{"formula": "wurtzite GaN", "sg": "P63mc", "case": "nearest-neighbor In_Ga–Fe_Ga pair, charge 0, spin 5/2, about Cs symmetry, nucleus: Ga with 4 N at 1.94 to 1.95 Å, 3.24 Å from the atom with the most spin, mean of 2 alike", "xc": "DD-PBE0 on HSE06 geometries", "remark": "the isotropic part lacks core polarization", "isotropic hf interaction constant a of ⁶⁹Ga [MHz]": 6.91, "axial hyperfine coupling constant b of ⁶⁹Ga (with A∥ = a + 2b) [MHz]": 0.96}
{"formula": "beta-Ga2O3", "case": "nearest-neighbor Cl_O–Ca_Ga pair, charge +1, spin 1/2, on the O site with 3 Ga at a mean 1.91 Å and the Ga site with 6 O at a mean 2.00 Å, about C1 symmetry, nucleus: Ga with 6 O at 1.92 to 2.07 Å, 2.07 Å from the atom with the most spin", "xc": "DD-PBE0 on HSE06 geometries", "remark": "the isotropic part lacks core polarization", "isotropic hf interaction constant a of ⁶⁹Ga [MHz]": -45.6, "axial hyperfine coupling constant b of ⁶⁹Ga (with A∥ = a + 2b) [MHz]": -0.59}